First-principles data

The (151) surface of Zr2Ga3 (space group Fdd2) was studied in r2SCAN meta-GGA, where its surface energy σ equals 1.66 J m⁻². Within r2SCAN meta-GGA, the (301) surface of Y2LiSi2 (space group P4/mbm) is found to have a surface energy σ of 1.23 J m⁻². The (100) surface of SnMgTl2S4 (space group I-42m) was studied in r2SCAN meta-GGA, where its surface energy σ equals 0.22 J m⁻². The (211) surface of Al2SiTe (space group I-42d) was studied in r²SCAN+rVV10, where its surface energy σ equals 0.90 J m⁻².